Relaxed structures from a DFT study of these cases:
- a Si dangling bond (backed by one Ge, one O and one Si) with added NH2 near the interface of HfO2/SiO2 on Si0.5Ge0.5(001) strained to Si
- a Si dangling bond (backed by one Ge, one O and one Si) near the interface of HfO2/SiO2 on Si0.5Ge0.5(001) strained to Si

They can include metastable forms and reference structures, such as a clean host or a free molecule. Learned potentials proposed many of the starting structures, and made any amorphous part.

A periodic cell (Ge40H5Hf33NO130Si82, charge +1, net moment 1 μB), relaxed in r2SCAN:
291
Lattice="10.8885 0 0 0 10.8885 0 1.0953 -0.3708 38.3968" pbc="T T T"
O 2.85 2.732 0.021
Si 4.036 3.847 0.15
O 8.317 8.109 0.07
Si 9.464 9.258 0.128
Si 1.972 7.035 0.224
Si 4.041 9.423 0.215
Si 1.594 1.724 0.255
Si 7.216 6.949 0.334
Si 7.486 1.792 0.412
Si 9.123 3.604 0.425
Si 0.207 8.092 1.432
Si 2.835 0.076 1.488
Si 5.649 2.734 1.537
Ge 5.606 8.21 1.524
Si 8.476 0.028 1.564
Si 3.025 5.471 1.572
Ge 0.073 2.78 1.671
Si 8.312 5.392 1.677
Si 4.256 1.365 2.899
Si 9.765 6.774 2.925
Ge 1.541 9.5 2.874
Ge 7.017 9.585 2.933
Ge 1.553 4.178 2.967
Ge 4.316 6.827 3.014
Ge 9.75 1.304 3.098
Ge 6.929 4.073 3.056
Si 5.585 0.008 4.338
Si 2.916 2.726 4.302
Si 8.385 8.152 4.29
Si 8.358 2.72 4.422
Si 0.17 5.47 4.401
Si 2.923 8.208 4.357
Ge 0.257 10.822 4.449
Ge 5.632 5.47 4.493
Ge 1.573 6.821 5.747
Ge 6.98 1.335 5.752
Ge 1.614 1.391 5.798
Ge 4.191 4.074 5.79
Si 9.726 4.082 5.785
Ge 7.066 6.858 5.817
Si 4.276 9.537 5.768
Ge 9.677 9.484 5.78
Si 2.954 0.001 7.192
Si 8.355 0.005 7.178
Ge 5.62 2.72 7.184
Si 11.061 2.716 7.188
Si 8.397 5.433 7.195
Si 2.903 5.483 7.202
Ge 11.077 8.141 7.209
Si 5.618 8.182 7.19
Si 9.7 1.348 8.564
Ge 4.271 1.365 8.625
Ge 1.558 4.093 8.572
Ge 7.003 4.095 8.592
Si 4.279 6.802 8.58
Ge 9.7 6.791 8.64
Ge 1.573 9.536 8.591
Ge 7.022 9.524 8.583
Ge 5.679 0.012 10.046
Si 11.007 -0.042 9.955
Si 8.343 2.682 9.973
Si 2.955 2.794 10.003
Si 5.608 5.438 9.989
Si 2.948 8.159 9.98
Si 8.364 8.185 10.042
Ge 11.086 5.426 10.065
Ge 1.56 1.332 11.215
Si 4.319 4.107 11.445
Ge 9.624 4.056 11.402
Ge 1.595 6.843 11.429
Ge 6.981 6.789 11.387
Ge 4.304 9.5 11.411
Si 9.694 9.53 11.447
Ge 7.04 1.377 11.503
Si 2.926 0.072 12.668
Ge 11.043 2.591 12.678
Si 2.986 5.494 12.815
Si 8.306 5.453 12.839
Si 11.054 8.17 12.817
Si 8.341 -0.064 12.921
Si 5.637 2.74 12.893
Ge 5.676 8.151 12.915
Ge 1.555 4.024 13.944
Ge 1.614 9.587 14.048
Si 4.253 1.309 14.168
Si 9.697 6.802 14.182
Ge 9.747 1.28 14.256
Ge 6.981 4.109 14.337
Ge 4.201 6.872 14.376
Ge 7.034 9.506 14.474
Si 10.979 5.219 15.305
Si 2.629 2.507 15.37
Si 0.543 0.179 15.525
Si 8.751 2.993 15.519
Si 3.265 8.787 15.549
Si 5.064 10.433 15.523
Si 5.833 5.761 15.668
Si 8.255 7.816 15.782
O 1.568 1.387 15.909
O 9.888 4.114 15.935
O 7.045 6.768 16.086
N 1.236 6.025 16.276
H 2.108 5.553 16.468
O 3.041 3.329 16.714
O 8.22 2.216 16.846
H 5.323 0.023 16.911
O 11.207 10.275 16.94
H 1.012 6.65 17.033
O 2.527 8.732 17.037
O 5.092 5.418 17.073
O 8.937 8.062 17.259
Si 1.295 9.38 17.901
O 6.505 3.573 18.189
Si 7.88 2.729 18.349
Si 2.603 3.335 18.285
O 10.052 5.896 18.309
O 1.088 3.937 18.434
Si 5.324 4.639 18.469
Si 9.793 7.484 18.527
O 11.254 8.198 18.506
O 2.703 1.835 18.848
O 9.249 3.468 18.84
O 3.842 4.161 18.959
Si 10.528 4.485 18.994
O 1.938 10.234 19.103
O 7.44 1.518 19.294
O 5.946 5.569 19.632
Si 2.09 0.763 19.883
O 9.023 7.749 19.946
O 0.605 1.328 20.24
O 6.694 10.081 20.306
Si 7.556 0.557 20.582
O 10.75 4.768 20.554
O 9.16 0.291 20.729
Si 6.409 5.199 21.147
O 2.975 0.606 21.213
Si 10.408 1.061 21.385
O 7.855 4.542 21.396
Si 9.222 8.008 21.548
Hf 6.021 8.821 21.65
O 5.309 4.164 21.775
O 6.413 6.679 21.831
O 10.403 8.966 21.88
O 7.114 1.214 21.979
O 3.282 5.77 21.986
O 10.046 2.44 22.23
Hf 9.738 4.483 22.167
O 4.168 8.245 22.194
O 9.343 6.599 22.398
O 7.888 8.594 22.377
O 2.875 3.156 22.503
Si 3.912 4.379 22.528
O 1.572 7.706 22.471
O 11.043 0.291 22.663
Si 3.038 7.198 22.691
O 5.408 10.3 22.905
Hf 3.178 1.05 23.135
Hf 0.713 9.244 23.442
O 11.318 4.832 23.471
O 2.601 9.968 23.611
Hf 7.609 6.66 23.662
Hf 6.603 0.864 23.871
O 4.932 1.98 23.918
O 1.606 1.823 24.058
O 6.496 5.03 24.139
O 3.861 4.62 24.181
Hf 10.453 1.549 24.292
O 8.429 1.999 24.333
O 8.884 4.882 24.269
O 3.372 7.225 24.366
O 5.904 7.639 24.356
Hf 1.867 3.84 24.501
Hf 4.457 9.211 24.453
O 11.487 7.839 24.979
Hf 10.455 6.045 25.063
O 8.758 7.468 25.113
O 10.657 10.608 25.058
O 6.242 10.161 25.218
Hf 7.525 3.623 25.336
Hf 5.065 5.942 25.306
O 3.737 0.352 25.375
O 11.02 3.089 25.583
O 1.405 5.492 25.794
O 6.606 1.684 25.878
Hf 4.569 2.215 26.056
O 2.74 3.019 26.222
O 5.612 4.028 26.248
Hf 2.179 7.329 26.332
O 3.74 8.786 26.353
O 6.726 6.282 26.642
O 3.785 6.039 26.83
O 8.624 9.778 26.848
O 9.812 6.002 26.934
Hf 6.839 -0.24 27.086
Hf 8.321 7.597 27.11
Hf 10.543 10.428 27.112
O 1.476 0.784 27.169
O 8.02 3.766 27.228
O 1.302 9.127 27.19
Hf 3.04 10.484 27.227
O 9.946 1.461 27.35
Hf 0.96 2.724 27.479
O 4.715 0.891 27.675
O 6.521 8.816 27.879
Hf 6.532 4.922 28.211
O 9.995 7.951 28.346
O 1.965 6.91 28.393
O 7.291 1.136 28.517
O 10.412 3.919 28.526
O 2.264 3.797 28.64
Hf 8.899 2.501 28.697
O 4.929 3.663 28.762
Hf 3.398 5.48 28.81
O 8.044 6.178 28.871
Hf 9.976 5.86 29.074
O 5.246 6.388 29.168
O 2.79 9.726 29.186
O 10.642 10.341 29.195
Hf 0.855 8.518 29.299
Hf 5.623 1.884 29.524
O 0.949 1.872 29.668
O 7.32 3.474 29.725
Hf 5.793 8.326 29.709
O 5.434 10.48 29.976
O 3.755 1.508 30.22
O 11.089 6.942 30.439
Hf 2.383 2.971 30.517
O 9.299 1.885 30.594
O 2.935 5.117 30.7
O 7.407 8.2 30.691
Hf 3.632 10.362 30.835
Hf 10.922 0.495 30.904
O 9.556 4.669 31.06
O 4.426 8.466 31.207
O 0.941 9.365 31.209
O 5.874 2.507 31.56
Hf 7.951 3.245 31.711
O 1.971 0.86 31.922
O 1.08 3.694 31.966
Si 10.6 4.505 32.273
Si 7.732 8.406 32.259
O 3.523 3.382 32.392
O 7.1 4.928 32.4
O 9.192 7.847 32.535
Hf 11.184 7.869 32.456
O 9.903 0.094 32.596
O 2.414 7.215 32.581
O 7.48 9.955 32.626
Si 4.854 2.603 32.832
Hf 2.534 5.187 32.77
O 11.254 5.814 32.944
O 7.828 1.71 32.955
O 3.239 9.839 33.016
O 6.521 7.593 33.078
Si 8.429 0.247 33.234
O 4.284 1.123 33.215
Si 2.773 0.476 33.306
O 4.746 5.944 33.261
Hf 4.079 7.953 33.27
O 9.788 3.577 33.373
Si 6.395 5.94 33.408
O 5.458 3.323 34.17
O 11.223 8.714 34.258
O 1.947 0.774 34.627
O 2.456 5.19 34.737
O 7.204 5.839 34.827
O 8.284 0.06 34.861
Si 10.004 3.428 35.029
O 3.442 7.611 35.138
O 11.526 2.875 35.392
O 8.808 2.508 35.58
O 9.669 4.909 35.571
O 9.282 7.462 35.579
Si 1.975 1.95 35.747
O 3.505 2.538 35.661
Si 5.131 2.794 35.689
Si 2.466 6.446 35.749
Si 10.783 8.129 35.683
O 6.213 1.566 35.834
Si 8.515 6.048 35.772
Si 7.826 1.239 35.861
O 11.851 6.975 36.065
O 10.835 9.209 36.938
O 5.464 3.787 36.951
O 1.885 1.246 37.212
O 2.894 5.868 37.218
O 7.913 5.946 37.284
O 8.153 0.771 37.369
H 5.741 9.603 37.371
H 10.704 3.664 37.498
O 4.016 7.931 38.212

A periodic cell (Ge40H5Hf33NO130Si82, charge +2), relaxed in r2SCAN:
291
Lattice="10.8885 0 0 0 10.8885 0 1.0953 -0.3708 38.3968" pbc="T T T"
O 2.85 2.735 0.043
Si 4.036 3.851 0.136
O 8.32 8.111 0.093
Si 9.466 9.26 0.114
Si 1.593 1.726 0.245
Si 1.973 7.033 0.207
Si 4.044 9.428 0.2
Si 7.218 6.946 0.322
Si 7.487 1.793 0.397
Si 9.128 3.608 0.413
Si 0.21 8.093 1.428
Si 2.838 0.078 1.485
Si 5.652 2.737 1.533
Ge 5.609 8.215 1.518
Si 8.476 0.031 1.56
Si 3.023 5.471 1.57
Ge 0.072 2.784 1.67
Si 8.316 5.391 1.676
Si 4.258 1.368 2.89
Si 9.768 6.777 2.916
Ge 1.541 9.502 2.864
Ge 7.018 9.587 2.925
Ge 6.928 4.075 3.049
Ge 1.554 4.179 2.961
Ge 4.315 6.833 2.999
Ge 9.748 1.308 3.09
Si 5.586 0.011 4.335
Si 2.917 2.726 4.302
Si 8.385 8.152 4.289
Si 8.358 2.724 4.428
Si 0.167 5.47 4.399
Si 2.923 8.212 4.361
Ge 0.257 10.825 4.448
Ge 5.629 5.475 4.49
Ge 6.98 1.334 5.748
Ge 1.573 6.818 5.74
Ge 1.613 1.392 5.795
Ge 4.192 4.077 5.783
Si 9.727 4.085 5.784
Ge 7.064 6.859 5.812
Si 4.279 9.541 5.764
Ge 9.678 9.485 5.773
Si 2.954 0.001 7.195
Si 8.355 0.005 7.184
Ge 5.622 2.723 7.189
Si 11.061 2.717 7.191
Si 8.395 5.434 7.199
Si 2.904 5.484 7.208
Ge 11.079 8.143 7.212
Si 5.617 8.184 7.192
Si 9.701 1.35 8.564
Ge 4.271 1.367 8.621
Ge 1.558 4.092 8.572
Ge 7.004 4.096 8.595
Si 4.281 6.804 8.58
Ge 9.699 6.794 8.636
Ge 1.574 9.536 8.591
Ge 7.021 9.522 8.583
Si 11.006 -0.042 9.96
Si 8.343 2.68 9.982
Si 2.954 2.794 10.014
Si 5.608 5.439 9.996
Si 2.948 8.159 9.986
Ge 5.679 0.014 10.053
Ge 11.087 5.429 10.071
Si 8.363 8.184 10.052
Ge 1.56 1.329 11.218
Ge 9.624 4.059 11.401
Ge 1.595 6.844 11.432
Ge 6.98 6.788 11.391
Ge 4.305 9.499 11.411
Ge 7.039 1.377 11.509
Si 4.319 4.107 11.45
Si 9.694 9.531 11.45
Si 2.925 0.071 12.684
Ge 11.045 2.592 12.691
Si 2.985 5.495 12.823
Si 11.052 8.169 12.824
Si 8.34 -0.067 12.93
Si 5.638 2.741 12.903
Si 8.305 5.451 12.856
Ge 5.678 8.152 12.928
Ge 1.556 4.026 13.95
Ge 1.613 9.581 14.053
Si 4.255 1.31 14.176
Si 9.699 6.801 14.188
Ge 9.748 1.277 14.257
Ge 6.98 4.105 14.347
Ge 4.198 6.875 14.379
Ge 7.036 9.505 14.483
Si 10.983 5.22 15.321
Si 2.628 2.51 15.385
Si 0.543 0.174 15.54
Si 8.753 2.986 15.537
Si 5.068 10.437 15.536
Si 3.262 8.788 15.564
Si 5.829 5.76 15.683
Si 8.26 7.813 15.798
O 1.565 1.386 15.904
O 9.89 4.111 15.93
O 7.047 6.766 16.078
N 1.244 6.033 16.279
H 2.104 5.545 16.489
O 3.035 3.334 16.719
H 5.336 0.026 16.921
O 8.223 2.203 16.853
O 11.208 10.266 16.944
H 1.009 6.645 17.045
O 2.527 8.731 17.043
O 5.081 5.426 17.079
O 8.941 8.06 17.263
Si 1.295 9.376 17.919
O 6.507 3.581 18.159
Si 2.6 3.333 18.298
O 10.052 5.891 18.3
Si 7.874 2.729 18.358
O 1.086 3.938 18.431
Si 5.325 4.638 18.477
Si 9.794 7.476 18.54
O 11.256 8.188 18.506
O 2.7 1.829 18.842
O 9.248 3.467 18.833
O 3.844 4.157 18.961
Si 10.525 4.484 19.003
O 1.939 10.234 19.108
O 7.418 1.527 19.301
O 5.954 5.565 19.631
Si 2.091 0.764 19.894
O 9.018 7.743 19.947
O 0.607 1.329 20.24
O 6.692 10.08 20.303
Si 7.552 0.555 20.584
O 10.748 4.774 20.556
O 9.16 0.3 20.707
O 2.982 0.606 21.214
Si 6.412 5.201 21.153
Si 10.403 1.063 21.383
O 7.858 4.539 21.388
Si 9.221 8.01 21.552
Hf 6.019 8.825 21.657
O 5.31 4.166 21.772
O 6.418 6.683 21.828
O 10.408 8.966 21.863
O 7.12 1.208 21.984
O 3.282 5.769 21.982
O 10.043 2.442 22.224
Hf 9.736 4.483 22.177
O 4.166 8.244 22.181
O 9.342 6.601 22.398
O 7.891 8.601 22.379
O 2.878 3.154 22.501
Si 3.913 4.38 22.527
O 1.571 7.706 22.465
O 11.031 0.29 22.66
Si 3.037 7.199 22.686
O 5.4 10.305 22.907
Hf 3.183 1.051 23.142
Hf 0.712 9.243 23.437
O 11.319 4.834 23.469
O 2.597 9.968 23.607
Hf 7.609 6.666 23.666
Hf 6.604 0.864 23.877
O 4.935 1.985 23.921
O 1.603 1.822 24.052
O 6.496 5.035 24.135
O 3.86 4.622 24.179
Hf 10.452 1.548 24.292
O 8.428 2.001 24.332
O 8.885 4.882 24.265
O 5.903 7.644 24.349
O 3.372 7.228 24.361
Hf 1.867 3.84 24.499
Hf 4.453 9.213 24.455
O 11.487 7.838 24.974
Hf 10.456 6.045 25.063
O 8.761 7.47 25.113
O 10.657 10.607 25.055
O 6.239 10.161 25.219
Hf 7.524 3.625 25.334
Hf 5.064 5.945 25.302
O 3.735 0.354 25.37
O 11.02 3.091 25.58
O 1.405 5.492 25.792
O 6.607 1.684 25.881
Hf 4.57 2.219 26.059
O 2.739 3.019 26.219
O 5.612 4.03 26.244
Hf 2.178 7.33 26.328
O 3.738 8.787 26.352
O 6.726 6.282 26.638
O 3.785 6.04 26.827
O 8.623 9.778 26.846
O 9.812 6 26.933
Hf 6.838 -0.243 27.087
Hf 8.32 7.597 27.109
Hf 10.541 10.428 27.108
O 1.474 0.786 27.167
O 8.019 3.765 27.226
O 1.299 9.127 27.187
Hf 3.038 10.486 27.224
O 9.944 1.462 27.346
Hf 0.957 2.724 27.474
O 4.712 0.889 27.674
O 6.523 8.811 27.878
Hf 6.53 4.922 28.207
O 9.994 7.949 28.345
O 1.961 6.908 28.39
O 7.29 1.133 28.518
O 10.41 3.917 28.527
O 2.263 3.795 28.639
Hf 8.896 2.5 28.693
O 4.927 3.657 28.755
Hf 3.394 5.479 28.804
O 8.042 6.176 28.869
Hf 9.974 5.859 29.069
O 5.244 6.384 29.166
O 2.788 9.723 29.181
O 10.641 10.34 29.193
Hf 0.854 8.517 29.293
Hf 5.621 1.882 29.518
O 0.947 1.87 29.669
O 7.316 3.472 29.722
Hf 5.794 8.321 29.706
O 5.429 10.471 29.97
O 3.756 1.504 30.223
O 11.086 6.943 30.441
Hf 2.383 2.968 30.512
O 9.295 1.883 30.594
O 2.934 5.117 30.698
O 7.408 8.198 30.691
Hf 3.628 10.357 30.828
Hf 10.92 0.494 30.899
O 9.553 4.666 31.062
O 4.425 8.461 31.207
O 0.945 9.365 31.205
O 5.876 2.5 31.56
Hf 7.949 3.24 31.704
O 1.97 0.859 31.924
O 1.081 3.694 31.965
Si 10.6 4.503 32.27
Si 7.731 8.408 32.258
O 3.524 3.382 32.39
O 7.101 4.924 32.402
Hf 11.181 7.866 32.442
O 9.191 7.851 32.543
O 9.904 0.091 32.596
O 2.412 7.215 32.582
O 7.476 9.957 32.627
Si 4.853 2.602 32.827
Hf 2.533 5.187 32.758
O 11.252 5.813 32.943
O 7.83 1.714 32.965
O 3.244 9.839 33.018
O 6.521 7.592 33.079
Si 8.429 0.247 33.228
O 4.284 1.127 33.23
Si 2.775 0.474 33.303
O 4.745 5.942 33.261
Hf 4.081 7.953 33.26
O 9.794 3.574 33.376
Si 6.394 5.939 33.402
O 5.458 3.324 34.167
O 11.231 8.708 34.255
O 1.949 0.772 34.629
O 2.451 5.186 34.735
O 7.204 5.839 34.827
O 8.287 0.057 34.86
Si 10.006 3.427 35.024
O 3.446 7.611 35.141
O 11.526 2.875 35.403
O 8.816 2.508 35.594
O 9.671 4.906 35.578
O 9.287 7.46 35.59
Si 1.976 1.951 35.74
O 3.507 2.538 35.678
Si 5.132 2.794 35.678
Si 2.468 6.445 35.735
Si 10.79 8.124 35.673
Si 7.828 1.239 35.85
O 6.216 1.57 35.842
Si 8.517 6.045 35.761
O 11.858 6.979 36.082
O 5.462 3.789 36.948
O 10.833 9.21 36.934
O 1.884 1.247 37.212
O 2.9 5.862 37.212
O 7.915 5.945 37.282
O 8.149 0.766 37.366
H 5.74 9.607 37.356
H 10.721 3.684 37.498
O 4.02 7.93 38.22

A periodic cell (Ge40H5Hf33NO130Si82), relaxed in r2SCAN:
291
Lattice="10.8885 0 0 0 10.8885 0 1.0953 -0.3708 38.3968" pbc="T T T"
O 2.849 2.718 0
O 8.309 8.1 0.05
Si 9.458 9.248 0.144
Si 4.032 3.836 0.166
Si 1.967 7.03 0.244
Si 4.033 9.411 0.237
Si 1.593 1.714 0.27
Si 7.209 6.944 0.35
Si 7.481 1.785 0.429
Si 9.115 3.592 0.44
Si 0.199 8.083 1.44
Si 2.826 0.064 1.502
Si 5.643 2.724 1.546
Ge 5.598 8.198 1.539
Si 8.472 0.019 1.571
Si 3.022 5.462 1.577
Ge 0.07 2.769 1.678
Si 8.303 5.385 1.684
Si 4.251 1.355 2.913
Si 9.759 6.765 2.939
Ge 1.534 9.485 2.893
Ge 7.015 9.576 2.946
Ge 1.551 4.168 2.979
Ge 4.313 6.809 3.034
Ge 9.748 1.291 3.112
Ge 6.925 4.062 3.071
Si 5.584 -0.001 4.345
Si 2.913 2.718 4.308
Si 8.382 8.144 4.298
Si 8.355 2.705 4.424
Si 0.169 5.463 4.406
Si 2.914 8.187 4.363
Ge 5.628 5.454 4.505
Ge 0.25 10.81 4.459
Ge 6.978 1.328 5.771
Ge 1.613 1.382 5.806
Ge 4.185 4.057 5.809
Si 9.724 4.072 5.787
Ge 1.567 6.804 5.774
Ge 7.063 6.85 5.826
Si 4.269 9.523 5.765
Ge 9.668 9.473 5.8
Si 2.959 -0.01 7.185
Si 8.348 -0.008 7.188
Ge 5.614 2.707 7.196
Si 11.057 2.707 7.184
Si 8.398 5.425 7.191
Si 2.896 5.457 7.217
Ge 11.069 8.13 7.218
Si 5.604 8.174 7.183
Ge 4.271 1.341 8.64
Si 9.704 1.345 8.568
Ge 1.558 4.053 8.601
Ge 7.007 4.093 8.595
Si 4.273 6.794 8.581
Ge 1.579 9.53 8.588
Ge 6.994 9.516 8.59
Ge 9.686 6.781 8.655
Si 11.027 -0.039 9.943
Si 2.949 2.732 10.028
Si 8.335 2.669 9.968
Si 5.61 5.44 9.98
Si 2.954 8.159 9.976
Si 8.324 8.171 10.03
Ge 5.672 0.001 10.069
Ge 11.081 5.41 10.053
Ge 1.59 1.249 11.301
Ge 9.622 4.039 11.396
Si 4.341 4.075 11.412
Ge 1.589 6.839 11.409
Ge 6.94 6.799 11.424
Ge 4.295 9.484 11.446
Si 9.657 9.557 11.378
Ge 7.041 1.378 11.522
Ge 11.046 2.579 12.658
Si 3.02 5.478 12.748
Si 10.99 8.192 12.712
Si 2.957 -0.018 12.798
Si 8.286 5.431 12.808
Si 8.358 -0.068 12.917
Si 5.617 2.72 12.904
Ge 5.683 8.21 12.976
Ge 1.613 3.997 13.895
Si 9.648 6.856 14.106
Ge 1.507 9.47 14.112
Si 4.334 1.251 14.251
Ge 9.767 1.293 14.265
Ge 6.997 4.094 14.341
Ge 4.215 6.815 14.36
Ge 7.023 9.612 14.534
Si 10.992 5.276 15.112
Si 2.675 2.482 15.35
Si 0.543 0.181 15.548
Si 8.823 3.05 15.502
Si 2.44 7.876 15.61
Si 5.862 5.753 15.655
Si 5.119 10.471 15.722
Si 8.233 7.868 15.754
O 1.59 1.384 15.898
O 9.975 4.21 15.901
N 1.342 6.268 16.15
O 7.059 6.779 16.073
H 2.066 5.602 16.435
O 3.017 3.374 16.69
H 5.762 0.439 16.79
O 8.346 2.302 16.871
H 0.904 6.555 17.028
O 11.206 10.331 17.002
O 5.114 5.439 17.074
O 2.333 8.528 17.123
O 8.926 8.073 17.254
Si 1.237 9.401 17.97
O 6.558 3.617 18.198
Si 2.628 3.373 18.263
O 10.155 5.981 18.3
Si 7.94 2.788 18.353
O 1.133 4.047 18.418
Si 5.357 4.663 18.46
Si 9.736 7.54 18.556
O 11.124 8.356 18.689
O 2.687 1.883 18.847
O 9.285 3.561 18.879
O 3.88 4.168 18.949
Si 10.572 4.561 19.009
O 2.02 10.25 19.091
O 7.508 1.576 19.306
O 5.954 5.592 19.643
Si 2.114 0.783 19.869
O 8.924 7.71 19.975
O 0.613 1.308 20.228
O 6.702 10.122 20.306
Si 7.568 0.596 20.579
O 10.783 4.834 20.574
O 9.163 0.294 20.756
O 2.993 0.641 21.208
Si 6.413 5.215 21.153
Si 10.422 1.065 21.382
O 7.861 4.559 21.408
Si 9.197 8.01 21.56
Hf 6.027 8.841 21.627
O 5.315 4.177 21.783
O 6.413 6.692 21.847
O 10.389 8.962 21.873
O 7.112 1.248 21.977
O 3.289 5.782 21.987
O 10.068 2.452 22.22
Hf 9.746 4.497 22.165
O 4.182 8.258 22.212
O 9.337 6.611 22.425
O 7.874 8.611 22.397
O 2.874 3.172 22.507
Si 3.916 4.391 22.531
O 1.583 7.723 22.456
O 11.055 0.296 22.662
Si 3.045 7.21 22.692
O 5.421 10.306 22.898
Hf 3.179 1.061 23.132
Hf 0.713 9.248 23.43
O 11.318 4.842 23.478
O 2.601 9.979 23.604
Hf 7.599 6.666 23.676
Hf 6.607 0.875 23.863
O 4.933 1.986 23.917
O 1.609 1.834 24.058
O 6.495 5.032 24.149
O 3.861 4.63 24.185
Hf 10.459 1.556 24.291
O 8.436 2.005 24.33
O 8.885 4.884 24.277
O 3.367 7.232 24.367
O 5.901 7.638 24.384
Hf 4.462 9.216 24.447
Hf 1.868 3.849 24.506
O 11.488 7.846 24.97
Hf 10.451 6.054 25.065
O 8.755 7.474 25.125
O 10.656 10.616 25.056
O 6.244 10.17 25.215
Hf 7.528 3.627 25.341
Hf 5.064 5.944 25.318
O 3.738 0.357 25.374
O 11.023 3.091 25.587
O 1.402 5.501 25.797
O 6.61 1.69 25.874
Hf 4.571 2.216 26.057
O 2.743 3.025 26.224
O 5.611 4.029 26.256
Hf 2.178 7.337 26.332
O 3.738 8.792 26.349
O 6.727 6.281 26.653
O 3.78 6.045 26.834
O 9.815 6.009 26.94
O 8.625 9.782 26.853
Hf 6.839 -0.235 27.084
Hf 8.32 7.6 27.121
Hf 10.544 10.433 27.113
O 1.479 0.788 27.167
O 8.021 3.769 27.233
O 1.3 9.13 27.19
Hf 3.042 10.487 27.229
O 9.947 1.465 27.354
Hf 0.962 2.726 27.485
O 4.718 0.891 27.674
O 6.516 8.824 27.881
Hf 6.534 4.923 28.222
O 1.969 6.919 28.395
O 9.992 7.955 28.355
O 7.291 1.141 28.516
O 10.413 3.922 28.528
O 2.266 3.803 28.641
Hf 8.901 2.503 28.704
O 4.93 3.667 28.773
Hf 3.397 5.486 28.817
O 8.045 6.18 28.879
Hf 9.978 5.862 29.083
O 5.247 6.393 29.171
O 2.793 9.733 29.188
O 10.646 10.345 29.196
Hf 0.855 8.52 29.305
Hf 5.625 1.887 29.534
O 0.951 1.876 29.666
O 7.324 3.476 29.73
Hf 5.788 8.333 29.714
O 5.435 10.49 29.985
O 3.753 1.512 30.216
O 11.096 6.941 30.439
Hf 2.384 2.977 30.521
O 9.305 1.888 30.596
O 2.933 5.12 30.702
O 7.402 8.202 30.692
Hf 3.631 10.368 30.843
Hf 10.925 0.497 30.908
O 9.56 4.673 31.06
O 4.422 8.473 31.207
O 0.94 9.366 31.211
O 5.873 2.511 31.564
Hf 7.954 3.248 31.723
O 1.971 0.861 31.92
O 1.079 3.694 31.969
Si 10.6 4.506 32.278
Si 7.733 8.403 32.261
O 3.525 3.384 32.391
O 7.097 4.931 32.4
O 9.194 7.842 32.524
Hf 11.186 7.873 32.471
O 9.903 0.094 32.594
O 2.415 7.216 32.583
O 7.484 9.952 32.626
Si 4.853 2.604 32.84
Hf 2.536 5.188 32.782
O 7.827 1.704 32.945
O 11.256 5.816 32.945
O 3.233 9.839 33.017
O 6.522 7.592 33.079
Si 8.43 0.245 33.24
O 4.283 1.118 33.201
Si 2.77 0.477 33.31
O 4.745 5.946 33.261
Hf 4.076 7.954 33.284
O 9.782 3.579 33.371
Si 6.395 5.939 33.416
O 5.456 3.321 34.175
O 11.21 8.719 34.262
O 1.941 0.774 34.626
O 2.461 5.192 34.74
O 7.202 5.837 34.83
O 8.283 0.06 34.861
Si 10 3.426 35.038
O 3.437 7.609 35.138
O 11.524 2.872 35.383
O 3.502 2.534 35.646
O 8.8 2.505 35.566
O 9.664 4.91 35.566
O 9.275 7.46 35.569
Si 5.129 2.79 35.702
Si 10.773 8.13 35.695
O 6.21 1.557 35.824
Si 1.973 1.946 35.759
Si 8.51 6.047 35.786
Si 2.462 6.443 35.764
Si 7.823 1.235 35.872
O 11.842 6.968 36.045
O 10.834 9.202 36.945
O 5.463 3.78 36.956
O 1.885 1.238 37.213
O 2.884 5.868 37.225
O 7.907 5.942 37.29
O 8.155 0.771 37.372
H 5.737 9.592 37.393
H 10.681 3.637 37.502
O 4.009 7.922 38.208
